Simulation summary

DFT-HSE06 run on CdMg3Te4 (P-43m, #215), palladium interstitial, ordered phase of the alloy (remark: a lower state may be missing; this method missed its lab check on levels) finished: PL FWHM (300 K, electron capture, initial charge +1) = 0.29 eV
DD-RSH-CAM run on Al7InN8 (Cm, #8), substitutional platinum on the indium site, ordered phase of the alloy finished: FWHM at room temperature of the luminescence from hole capture by a centre of charge -1 = 0.56 eV
DD-RSH-CAM run on hafnium zirconate (HfZrO4) (P2_1, #4), substitutional silver on the zirconium site, ordered phase of the alloy finished: PL FWHM (300 K, electron capture, initial charge -2) = 0.71 eV
DFT-HSE06 run on Al3As4In (P-43m, #215), substitutional rhodium on the aluminum site, ordered phase of the alloy finished: PL FWHM (300 K, electron capture, initial charge +1) = 0.21 eV
DFT-HSE06 run on zircon (ZrSiO4), substitutional copper on the zirconium site (remark: this method missed its lab check on levels) finished: FWHM at room temperature of the luminescence from hole capture by a centre of charge -3 = 0.69 eV
DFT-HSE06 run on hafnium(IV) silicate (HfSiO4) (I4_1/amd, #141), substitutional gadolinium on the silicon site (remark: a charge may not be stable; not checked against measurements) finished: PL FWHM (300 K, electron capture, initial charge 0) = 0.93 eV
DFT-HSE06 run on MgSe8Zn7 (F-43m, #216), substitutional rhenium on the magnesium site, ordered phase of the alloy finished: PL FWHM (300 K, electron capture, initial charge +2) = 0.27 eV
DD-RSH-CAM run on Al2AsSb (P-4m2, #115), substitutional titanium on the aluminum site, ordered phase of the alloy (remark: this method missed its lab check on levels) finished: FWHM at room temperature of the luminescence from hole capture by a centre of charge -1 = 0.21 eV